Simulation summary

- CoCp2 adsorbed on bare Pt(111), molecular adsorption, coverage 0.94 nm⁻²: r²SCAN+rVV10 (remark: the program warned about an electronic state; at best metastable, as a reacted form is lower in r2SCAN+rVV10) E_def(surface) 0.04 eV, E_def(adsorbate) 0.26 eV, adsorbate-surface interaction energy relative to the deformed fragments -2.43 eV, nonlocal dispersion contribution to the adsorption energy -0.66 eV
- non-crystalline Ga2O3, Ga atom (bonded to 4 O; 3.98 Å from the defect) at interstitial H (charge -1; as H on metal; nearest metals Ga at 1.6 Å, Ga at 2.1 Å, Ga at 2.8 Å, Ga at 2.8 Å and Ga at 3.5 Å): r2SCAN meta-GGA (remark: not checked against measurements; a learned potential made the glass; usually not the lowest form at this charge; without the cell's charged background, about 0.2 eV higher per unit of positive charge; with the core hole its sign may differ) Ga 1s XPS binding energy shift (initial-state approximation) referenced to the mean of all Ga sites in the defect-free film -0.08 eV, initial-state Ga 1s core-level binding energy shift relative to the same atom in the defect-free structure -0.09 eV